platinum nickel silicide (PtNiSi) (F-43m), P = 5 GPa by GGA-PBE -> mean atomic volume 14 Å^3/atom